Computed values

Within DFT (r2SCAN), an O atom (neighbours Ga at 1.83 Å (which has 4 O), Ga at 1.86 Å (3 O), Zn at 1.97 Å (4 O); 3.02 Å from the defect) at an O vacancy (charge 0; the missing O was bonded to 1 In, 1 Ga and 1 Zn; nearest metals Zn at 1.3 Å, Ga at 2.0 Å, In at 2.4 Å, Ga at 3.2 Å and Ga at 3.5 Å) in amorphous InGaZnO$_{4}$ generated with a cooling rate of 270 K/ps (remark: not checked against measurements; a learned potential made the glass; with the core hole its sign may differ) is found to have an initial-state O 1s binding-energy shift (relative to its element's mean in the defect-free film) of 0.33 eV and an initial-state O 1s binding-energy shift (relative to the same atom without the defect) of 0.59 eV.